Relaxed structures from a DFT study of As on O's site at the threading edge (a-type) dislocation in ZnO (P63mc)

They can include metastable forms and reference structures, such as a clean host or a free molecule. Learned potentials proposed many of the starting structures, and made any amorphous part.

The defect in the dipole's cell (AsO339Zn340), relaxed in r2SCAN:
680
Lattice="27.3351 0 0 1.646 28.0585 -0.0001 0 0 10.4225" pbc="T T T"
Zn 22.979 0.177 0.01
Zn 4.559 17.664 0.004
Zn 7.684 17.732 0.003
Zn 10.809 17.691 0.001
Zn 18.563 20.191 0.003
Zn 2.923 20.432 0.012
Zn 15.537 20.358 0.005
Zn 6.085 20.527 0.006
Zn 9.268 20.541 0.004
Zn 12.431 20.479 0.004
Zn 25.073 22.906 0.013
Zn 28.369 23.096 0.006
Zn 4.358 23.242 0.01
Zn 7.658 23.3 0.003
Zn 10.953 23.279 0
Zn 22.931 25.43 0.001
Zn 19.507 25.56 0.013
Zn 16.071 25.791 0.002
Zn 2.554 25.854 0.015
Zn 5.955 25.993 0.004
Zn 9.319 26.027 0
O 24.362 20.101 1.771
O 3.373 8.832 1.948
O 11.999 8.87 1.949
O 6.223 9.22 1.935
O 9.16 9.246 1.931
O 22.889 11.284 1.95
O 25.964 11.4 1.948
O 1.643 11.642 1.947
O 4.598 11.943 1.943
O 10.78 11.979 1.943
O 7.684 12.099 1.948
O 21.353 14.142 1.942
O 24.398 14.194 1.933
O 18.326 14.305 1.95
O 27.389 14.457 1.941
O 22.889 16.998 1.922
O 19.896 17.112 1.936
O 25.826 17.268 1.92
O 21.508 19.972 1.933
O 22.985 0.12 2.011
O 19.597 0.158 1.991
O 16.202 0.294 1.987
O 26.439 0.304 1.987
O 2.554 0.505 1.988
O 12.776 0.498 1.985
O 5.982 0.672 1.989
O 9.365 0.668 1.988
O 17.945 2.921 1.981
O 21.31 2.857 1.985
O 24.675 2.897 1.984
O 0.771 3.054 1.979
O 14.548 3.067 1.979
O 4.228 3.27 1.984
O 11.112 3.285 1.984
O 7.676 3.47 1.998
O 19.661 5.628 1.972
O 22.977 5.615 1.971
O 16.329 5.721 1.971
O 26.316 5.685 1.97
O 2.38 5.854 1.968
O 12.953 5.889 1.971
O 5.843 6.156 1.982
O 9.497 6.188 1.984
O 21.331 8.431 1.96
O 18.162 8.5 1.962
O 24.508 8.462 1.958
O 27.653 8.599 1.955
O 15.036 8.655 1.959
O 19.797 11.318 1.955
O 16.74 11.479 1.956
O 13.729 11.695 1.953
O 15.325 14.531 1.955
O 3.048 14.706 1.952
O 12.332 14.759 1.954
O 6.119 14.883 1.957
O 9.253 14.898 1.957
O 16.911 17.367 1.958
O 1.501 17.483 1.958
O 13.894 17.563 1.961
O 4.559 17.672 1.967
O 7.686 17.737 1.966
O 10.817 17.698 1.964
O 18.578 20.199 1.964
O 27.251 20.242 1.96
O 2.956 20.444 1.974
O 15.542 20.359 1.968
O 6.098 20.531 1.971
O 9.272 20.541 1.97
O 12.433 20.48 1.968
O 20.77 22.828 1.976
O 17.506 23.024 1.974
O 28.357 23.073 1.995
O 4.356 23.235 1.985
O 14.227 23.179 1.975
O 7.656 23.293 1.979
O 10.944 23.273 1.976
O 22.922 25.432 2.021
O 19.483 25.585 2.005
O 26.401 25.587 2.002
O 2.534 25.819 2.001
O 16.058 25.787 1.988
O 5.948 25.976 1.988
O 9.314 26.016 1.985
O 12.672 25.952 1.984
As 24.432 21.973 2.14
Zn 22.934 18.814 2.541
Zn 22.999 2.036 2.607
Zn 19.607 2.05 2.606
Zn 16.209 2.177 2.602
Zn 26.431 2.199 2.603
Zn 2.55 2.392 2.601
Zn 12.78 2.382 2.6
Zn 5.995 2.564 2.602
Zn 9.356 2.56 2.601
Zn 21.315 4.74 2.599
Zn 17.972 4.798 2.599
Zn 24.661 4.782 2.597
Zn 0.718 4.932 2.595
Zn 14.604 4.941 2.596
Zn 4.166 5.142 2.598
Zn 11.173 5.158 2.599
Zn 7.675 5.372 2.602
Zn 19.726 7.495 2.599
Zn 22.929 7.483 2.598
Zn 26.123 7.546 2.595
Zn 16.55 7.577 2.599
Zn 1.929 7.678 2.594
Zn 13.438 7.708 2.596
Zn 4.954 7.87 2.594
Zn 10.427 7.893 2.593
Zn 21.333 10.286 2.596
Zn 24.465 10.316 2.594
Zn 18.214 10.355 2.598
Zn 15.155 10.509 2.596
Zn 27.556 10.451 2.591
Zn 3.235 10.679 2.587
Zn 12.145 10.717 2.588
Zn 6.185 11.045 2.604
Zn 9.201 11.069 2.603
Zn 22.893 13.128 2.587
Zn 19.785 13.165 2.59
Zn 25.983 13.244 2.584
Zn 16.744 13.332 2.592
Zn 1.644 13.49 2.587
Zn 13.742 13.548 2.591
Zn 4.642 13.777 2.601
Zn 10.749 13.815 2.601
Zn 7.692 13.929 2.608
Zn 21.347 15.977 2.576
Zn 24.451 16.022 2.572
Zn 18.313 16.151 2.59
Zn 27.415 16.296 2.585
Zn 15.328 16.384 2.595
Zn 3.095 16.544 2.604
Zn 12.311 16.604 2.602
Zn 6.147 16.725 2.609
Zn 9.242 16.741 2.608
Zn 19.951 18.949 2.563
Zn 25.858 19.064 2.612
Zn 16.996 19.218 2.602
Zn 1.507 19.319 2.615
Zn 13.948 19.415 2.602
Zn 4.559 19.521 2.614
Zn 10.836 19.55 2.605
Zn 7.69 19.59 2.609
Zn 19.066 22.004 2.605
Zn 15.825 22.204 2.596
Zn 2.748 22.291 2.603
Zn 12.563 22.337 2.599
Zn 6.025 22.39 2.604
Zn 9.297 22.402 2.602
Zn 21.128 24.658 2.627
Zn 17.71 24.88 2.604
Zn 28.214 24.936 2.627
Zn 14.323 25.047 2.6
Zn 4.288 25.103 2.61
Zn 10.979 25.142 2.602
Zn 7.644 25.162 2.605
Zn 22.899 27.39 2.619
Zn 19.503 27.466 2.615
Zn 26.421 27.534 2.605
Zn 2.53 27.704 2.61
Zn 16.082 27.666 2.603
Zn 12.677 27.833 2.601
Zn 5.955 27.858 2.604
Zn 9.32 27.895 2.605
Zn 26.854 22.029 2.672
Zn 24.685 25.092 2.705
Zn 7.7 8.364 2.771
Zn 22.104 21.676 2.781
O 4.945 7.872 4.549
O 10.443 7.889 4.548
O 9.181 11.021 4.548
O 22.898 13.123 4.548
O 25.997 13.244 4.546
O 21.316 15.937 4.528
O 24.466 16.017 4.526
O 22.894 18.727 4.468
O 19.887 18.89 4.515
O 19.62 2.039 4.595
O 22.999 2.047 4.594
O 16.218 2.181 4.59
O 26.423 2.216 4.588
O 2.545 2.413 4.589
O 12.784 2.392 4.59
O 5.988 2.564 4.594
O 9.36 2.557 4.594
O 21.315 4.75 4.579
O 17.979 4.801 4.58
O 24.659 4.799 4.578
O 14.61 4.949 4.579
O 0.713 4.95 4.576
O 4.167 5.16 4.583
O 11.17 5.17 4.586
O 7.671 5.329 4.602
O 19.729 7.497 4.566
O 22.928 7.49 4.565
O 16.555 7.573 4.564
O 26.12 7.554 4.56
O 1.925 7.684 4.555
O 13.445 7.704 4.558
O 7.706 8.053 4.607
O 18.207 10.345 4.56
O 21.333 10.284 4.559
O 24.469 10.317 4.556
O 27.563 10.45 4.555
O 15.147 10.496 4.56
O 3.24 10.684 4.553
O 12.137 10.713 4.554
O 6.205 10.997 4.55
O 19.769 13.145 4.551
O 16.723 13.312 4.557
O 1.647 13.499 4.556
O 13.725 13.536 4.56
O 4.653 13.761 4.558
O 10.731 13.794 4.558
O 7.69 13.907 4.56
O 18.282 16.121 4.551
O 27.387 16.336 4.554
O 15.311 16.371 4.564
O 3.085 16.546 4.567
O 12.296 16.591 4.567
O 6.142 16.714 4.569
O 9.232 16.728 4.568
O 16.991 19.209 4.571
O 25.671 19.201 4.56
O 1.425 19.344 4.582
O 13.945 19.406 4.573
O 4.53 19.516 4.582
O 10.83 19.542 4.575
O 7.68 19.583 4.577
O 19.164 21.983 4.61
O 15.856 22.201 4.59
O 2.757 22.293 4.588
O 12.573 22.336 4.584
O 6.027 22.388 4.586
O 9.299 22.401 4.583
O 21.182 24.616 4.632
O 24.737 24.746 4.61
O 17.732 24.874 4.602
O 28.209 24.973 4.613
O 4.283 25.112 4.599
O 10.981 25.148 4.588
O 14.332 25.051 4.591
O 7.643 25.169 4.591
O 22.949 27.324 4.612
O 19.53 27.453 4.609
O 26.393 27.526 4.594
O 2.517 27.732 4.598
O 16.094 27.672 4.595
O 12.682 27.839 4.592
O 5.948 27.869 4.594
O 9.319 27.902 4.593
O 22.36 21.478 4.723
O 26.859 22.122 4.651
Zn 9.448 6.227 5.149
Zn 19.611 0.165 5.225
Zn 22.981 0.175 5.222
Zn 16.207 0.304 5.214
Zn 26.442 0.35 5.22
Zn 2.562 0.54 5.212
Zn 12.777 0.514 5.207
Zn 5.985 0.684 5.209
Zn 9.369 0.676 5.207
Zn 17.947 2.932 5.205
Zn 21.306 2.885 5.209
Zn 24.675 2.932 5.205
Zn 0.776 3.086 5.2
Zn 14.548 3.081 5.2
Zn 4.236 3.297 5.197
Zn 11.109 3.304 5.197
Zn 7.678 3.451 5.201
Zn 19.656 5.637 5.197
Zn 22.977 5.628 5.196
Zn 16.323 5.721 5.189
Zn 26.323 5.699 5.187
Zn 2.4 5.867 5.172
Zn 12.934 5.891 5.172
Zn 5.888 6.191 5.152
Zn 21.33 8.427 5.199
Zn 18.161 8.489 5.198
Zn 24.508 8.46 5.195
Zn 15.04 8.639 5.196
Zn 27.653 8.593 5.192
Zn 3.365 8.83 5.191
Zn 12.013 8.861 5.193
Zn 6.242 9.178 5.207
Zn 9.153 9.204 5.203
Zn 19.788 11.298 5.2
Zn 22.891 11.274 5.199
Zn 25.972 11.394 5.194
Zn 16.73 11.461 5.199
Zn 1.645 11.64 5.192
Zn 13.725 11.681 5.196
Zn 4.612 11.922 5.198
Zn 10.769 11.956 5.197
Zn 7.686 12.081 5.208
Zn 21.339 14.105 5.195
Zn 24.408 14.18 5.191
Zn 18.305 14.275 5.196
Zn 15.31 14.515 5.197
Zn 27.39 14.47 5.188
Zn 3.06 14.696 5.204
Zn 12.318 14.743 5.203
Zn 6.125 14.872 5.21
Zn 9.248 14.887 5.209
Zn 22.864 16.924 5.151
Zn 19.863 17.063 5.198
Zn 25.792 17.308 5.182
Zn 16.893 17.351 5.2
Zn 1.497 17.485 5.216
Zn 13.881 17.552 5.208
Zn 4.561 17.662 5.217
Zn 7.685 17.731 5.216
Zn 10.809 17.691 5.213
Zn 21.406 19.81 5.214
Zn 24.043 20.115 5.244
Zn 18.569 20.176 5.216
Zn 27.172 20.263 5.244
Zn 2.931 20.436 5.229
Zn 15.535 20.355 5.215
Zn 6.09 20.528 5.221
Zn 9.269 20.541 5.217
Zn 12.43 20.478 5.215
Zn 17.557 23.009 5.229
Zn 4.377 23.245 5.226
Zn 14.244 23.184 5.216
Zn 7.664 23.302 5.216
Zn 10.952 23.28 5.214
Zn 19.493 25.571 5.229
Zn 16.065 25.794 5.214
Zn 2.563 25.865 5.229
Zn 5.958 25.996 5.217
Zn 9.319 26.029 5.212
Zn 12.677 25.963 5.21
Zn 20.923 22.751 5.294
Zn 25.248 22.997 5.292
Zn 28.455 23.127 5.274
Zn 22.902 25.436 5.263
Zn 26.474 25.689 5.272
O 6.221 9.223 7.146
O 9.159 9.246 7.143
O 21.338 14.105 7.148
O 24.399 14.184 7.146
O 22.853 16.895 7.096
O 25.785 17.317 7.147
O 21.396 19.839 7.144
O 19.623 0.138 7.214
O 22.986 0.148 7.212
O 16.219 0.274 7.203
O 26.431 0.31 7.206
O 2.554 0.508 7.2
O 12.784 0.489 7.197
O 5.983 0.671 7.201
O 9.368 0.665 7.2
O 17.951 2.911 7.194
O 21.307 2.863 7.196
O 24.675 2.906 7.195
O 0.771 3.057 7.191
O 14.554 3.057 7.192
O 4.229 3.271 7.195
O 11.115 3.281 7.196
O 7.677 3.469 7.21
O 19.658 5.627 7.183
O 22.976 5.617 7.183
O 16.331 5.714 7.182
O 26.318 5.688 7.18
O 2.381 5.856 7.18
O 12.955 5.884 7.182
O 5.844 6.158 7.194
O 9.498 6.185 7.196
O 21.33 8.427 7.171
O 18.159 8.493 7.172
O 24.51 8.462 7.169
O 27.655 8.602 7.166
O 15.035 8.65 7.17
O 3.372 8.837 7.16
O 11.998 8.867 7.161
O 19.79 11.302 7.163
O 22.889 11.277 7.161
O 25.966 11.402 7.158
O 16.735 11.471 7.167
O 1.639 11.653 7.16
O 13.726 11.693 7.165
O 4.595 11.949 7.155
O 10.778 11.979 7.155
O 7.682 12.1 7.159
O 18.313 14.285 7.16
O 15.319 14.529 7.166
O 27.379 14.485 7.157
O 3.041 14.72 7.165
O 12.328 14.76 7.166
O 6.115 14.886 7.169
O 9.249 14.899 7.169
O 19.862 17.074 7.153
O 16.896 17.365 7.168
O 1.477 17.514 7.175
O 13.886 17.565 7.173
O 4.548 17.673 7.178
O 7.679 17.737 7.178
O 10.81 17.699 7.175
O 18.553 20.193 7.175
O 24.049 20.159 7.181
O 27.141 20.291 7.189
O 2.911 20.441 7.19
O 15.529 20.364 7.177
O 6.079 20.527 7.186
O 9.263 20.54 7.182
O 12.426 20.482 7.179
O 25.03 22.894 7.165
O 17.582 22.994 7.208
O 28.377 23.095 7.234
O 4.352 23.229 7.201
O 14.251 23.173 7.192
O 7.656 23.291 7.192
O 10.951 23.271 7.19
O 22.942 25.42 7.248
O 19.521 25.538 7.221
O 26.426 25.632 7.239
O 2.544 25.829 7.21
O 16.077 25.77 7.2
O 12.679 25.946 7.196
O 5.95 25.974 7.2
O 9.317 26.014 7.196
O 20.985 22.729 7.271
Zn 22.464 21.438 7.738
Zn 19.615 2.032 7.815
Zn 22.998 2.044 7.819
Zn 16.216 2.162 7.812
Zn 26.427 2.2 7.814
Zn 2.55 2.394 7.812
Zn 12.784 2.375 7.811
Zn 5.995 2.563 7.813
Zn 9.357 2.558 7.812
Zn 21.313 4.742 7.811
Zn 17.973 4.79 7.809
Zn 24.662 4.788 7.809
Zn 0.718 4.933 7.806
Zn 14.605 4.933 7.807
Zn 4.167 5.143 7.809
Zn 11.174 5.154 7.81
Zn 7.676 5.372 7.813
Zn 19.725 7.493 7.811
Zn 22.93 7.484 7.809
Zn 26.125 7.548 7.807
Zn 16.548 7.571 7.81
Zn 1.929 7.68 7.805
Zn 13.436 7.704 7.807
Zn 4.953 7.872 7.805
Zn 10.425 7.891 7.805
Zn 18.208 10.346 7.81
Zn 21.332 10.282 7.807
Zn 24.467 10.316 7.804
Zn 15.15 10.503 7.807
Zn 27.558 10.454 7.802
Zn 3.232 10.685 7.797
Zn 12.142 10.715 7.799
Zn 6.181 11.049 7.815
Zn 9.198 11.069 7.814
Zn 19.769 13.144 7.804
Zn 22.893 13.121 7.798
Zn 25.989 13.246 7.794
Zn 16.73 13.321 7.805
Zn 1.634 13.507 7.796
Zn 13.736 13.546 7.802
Zn 4.633 13.785 7.812
Zn 10.745 13.815 7.812
Zn 7.687 13.931 7.82
Zn 21.309 15.931 7.793
Zn 24.448 16.016 7.783
Zn 18.277 16.125 7.802
Zn 27.378 16.338 7.795
Zn 15.313 16.382 7.806
Zn 3.068 16.563 7.815
Zn 12.303 16.605 7.813
Zn 6.135 16.729 7.821
Zn 9.235 16.742 7.819
Zn 22.834 18.677 7.757
Zn 19.864 18.898 7.824
Zn 16.972 19.217 7.813
Zn 25.659 19.179 7.764
Zn 1.407 19.362 7.823
Zn 13.939 19.417 7.814
Zn 4.524 19.525 7.82
Zn 7.678 19.591 7.819
Zn 10.829 19.552 7.816
Zn 19.189 21.963 7.807
Zn 26.713 22.126 7.775
Zn 15.867 22.201 7.803
Zn 2.736 22.291 7.833
Zn 12.577 22.338 7.809
Zn 6.024 22.388 7.818
Zn 9.301 22.402 7.814
Zn 21.19 24.612 7.845
Zn 24.722 24.687 7.811
Zn 17.734 24.862 7.818
Zn 14.333 25.043 7.812
Zn 28.21 24.958 7.839
Zn 4.287 25.101 7.821
Zn 10.982 25.141 7.814
Zn 7.646 25.161 7.817
Zn 22.948 27.336 7.832
Zn 19.527 27.434 7.819
Zn 26.393 27.522 7.833
Zn 2.523 27.711 7.82
Zn 16.092 27.653 7.814
Zn 12.681 27.829 7.813
Zn 5.954 27.857 7.816
Zn 9.321 27.893 7.816
Zn 7.698 8.367 7.983
O 21.316 15.927 9.747
O 24.461 16.01 9.739
O 22.853 18.682 9.703
O 25.688 19.181 9.735
O 22.501 21.474 9.737
O 19.618 2.042 9.805
O 22.999 2.05 9.81
O 16.218 2.179 9.8
O 26.424 2.215 9.801
O 2.545 2.411 9.801
O 12.784 2.391 9.8
O 5.988 2.563 9.806
O 9.36 2.557 9.805
O 17.977 4.802 9.79
O 21.315 4.751 9.792
O 24.659 4.799 9.79
O 0.714 4.95 9.788
O 14.609 4.948 9.789
O 4.167 5.159 9.795
O 11.17 5.169 9.797
O 7.671 5.329 9.813
O 19.728 7.497 9.778
O 22.928 7.489 9.776
O 16.554 7.574 9.775
O 26.121 7.553 9.772
O 1.926 7.683 9.766
O 13.445 7.704 9.769
O 4.946 7.872 9.759
O 10.442 7.888 9.759
O 7.706 8.053 9.818
O 18.206 10.344 9.773
O 21.332 10.283 9.771
O 24.47 10.315 9.768
O 27.564 10.448 9.766
O 15.147 10.497 9.772
O 3.241 10.684 9.763
O 12.137 10.714 9.765
O 6.205 10.997 9.761
O 9.181 11.021 9.76
O 19.766 13.142 9.766
O 22.897 13.118 9.759
O 26 13.239 9.757
O 16.724 13.315 9.77
O 1.649 13.498 9.764
O 13.726 13.537 9.771
O 4.652 13.762 9.769
O 10.731 13.794 9.77
O 7.69 13.907 9.771
O 18.286 16.127 9.765
O 27.388 16.331 9.763
O 15.313 16.372 9.775
O 3.081 16.55 9.779
O 12.297 16.592 9.778
O 6.141 16.716 9.781
O 9.232 16.729 9.78
O 19.908 18.914 9.78
O 16.995 19.21 9.783
O 1.412 19.353 9.791
O 13.948 19.407 9.786
O 4.526 19.517 9.789
O 10.831 19.543 9.786
O 7.678 19.584 9.788
O 19.2 21.975 9.81
O 26.747 22.127 9.775
O 15.867 22.199 9.796
O 2.724 22.293 9.82
O 12.575 22.336 9.794
O 6.017 22.389 9.799
O 9.297 22.401 9.795
O 24.737 24.702 9.839
O 17.739 24.874 9.813
O 28.201 24.966 9.835
O 4.279 25.111 9.81
O 10.981 25.147 9.799
O 14.335 25.051 9.802
O 7.641 25.168 9.802
O 22.951 27.331 9.835
O 19.53 27.445 9.813
O 26.39 27.524 9.829
O 2.518 27.724 9.81
O 16.094 27.669 9.804
O 12.683 27.838 9.802
O 5.948 27.867 9.805
O 9.319 27.901 9.804
O 21.202 24.612 9.853
Zn 24.056 20.142 10.191
Zn 19.608 0.163 10.417
Zn 16.21 0.299 10.418
Zn 26.443 0.344 10.418
Zn 2.561 0.536 10.421
Zn 12.779 0.512 10.417
Zn 5.985 0.682 10.419
Zn 9.369 0.675 10.418
Zn 17.945 2.933 10.414
Zn 21.303 2.885 10.419
Zn 24.677 2.931 10.415
Zn 0.777 3.085 10.41
Zn 14.548 3.079 10.409
Zn 4.236 3.295 10.408
Zn 11.109 3.304 10.407
Zn 7.678 3.451 10.411
Zn 19.655 5.636 10.408
Zn 22.977 5.628 10.407
Zn 16.322 5.721 10.4
Zn 26.324 5.698 10.399
Zn 2.4 5.866 10.383
Zn 12.934 5.891 10.383
Zn 5.888 6.191 10.362
Zn 9.448 6.227 10.36
Zn 21.33 8.426 10.41
Zn 18.16 8.489 10.411
Zn 24.509 8.458 10.407
Zn 15.039 8.64 10.407
Zn 27.654 8.592 10.404
Zn 3.366 8.83 10.402
Zn 12.012 8.861 10.404
Zn 6.242 9.178 10.418
Zn 9.152 9.204 10.414
Zn 19.787 11.295 10.414
Zn 22.891 11.27 10.41
Zn 25.974 11.39 10.406
Zn 16.73 11.462 10.411
Zn 1.646 11.64 10.401
Zn 13.724 11.682 10.408
Zn 4.611 11.923 10.408
Zn 10.769 11.957 10.409
Zn 7.686 12.081 10.419
Zn 21.338 14.094 10.411
Zn 24.411 14.173 10.399
Zn 18.306 14.279 10.41
Zn 15.309 14.516 10.409
Zn 27.392 14.469 10.393
Zn 3.058 14.699 10.412
Zn 12.318 14.744 10.414
Zn 6.124 14.873 10.42
Zn 9.248 14.887 10.42
Zn 22.862 16.898 10.402
Zn 19.872 17.067 10.405
Zn 25.791 17.312 10.368
Zn 16.894 17.353 10.414
Zn 1.489 17.495 10.417
Zn 13.882 17.552 10.42
Zn 21.446 19.875 10.397
Zn 27.148 20.287 10.42
Zn 21.007 22.71 10.409
Zn 17.581 23.002 10.416
Zn 14.252 23.181 10.42
Zn 26.435 25.653 10.413
Zn 12.679 25.961 10.421
